Simulation summary

According to DFT (r2SCAN), a self-trapped electron in SrAu2O4 (I41/a) has a self-trapping energy of 0.14 eV, an energy level below the conduction band minimum of 0.69 eV, a distortion energy E<sub>dist</sub> of 0.55 eV and a hopping barrier of 0.09 eV.
At the DFT (r2SCAN) level, hole self-trapping in Cu<sub>2</sub>ZnSiSe<sub>2</sub>S<sub>2</sub> (C2, monoclinic) (remark: no self-trapped carrier was found) shows a self-trapping energy of 0.00 eV.